DFT results

BEEF-vdW on rev-vdW-DF2 geometries run on unmodified cobalt (0001), ordered monolayer of the alkyne C14H26 (R-C≡CH → RCC* + ½ H2, R = dodecyl), areal density 3.81 nm⁻², 1-molecule supercell (remark: this kind of calculation missed its lab check; such changes were mostly too negative) finished: Φ_coated − Φ_uncoated = -1.01 eV